Calculated properties

formula & symmetry & functional & result \\
\hline
CsLa$_2$LiO$_4$ & Cmcm, No. 63 & DFT (r2SCAN) & 2p-projected electron count per O site in the occupied bands 4.9; barycentre of the filled part of the O 2p band referenced to the valence band edge E$_v$ -1.05 eV \\
BiAlRhO6 & P-31c & DFT (r2SCAN) & 4d-projected electron count per Rh site in the occupied bands 6.9; occupied Rh 4d band center relative to the Fermi level -3.59 eV; 2p-projected electron count per O site in the occupied bands 4.9; occupied O 2p band center relative to the Fermi level -3.66 eV \\